Computed values

| compound | symmetry | method | volume [Å³/atom] |
|---|---|---|---|
| hexagonal NbMoN2 | P63/mmc | DFT-r2SCAN | 10.4 |